Simulation summary

According to r²SCAN, tetragonal Ge₂PtRhSr in I4̄m2, #119 has a L* of 72, an a* of 1, a CIELAB b* (+ yellow, − blue) of 3 and a CIE 1976 a,b chroma of 4.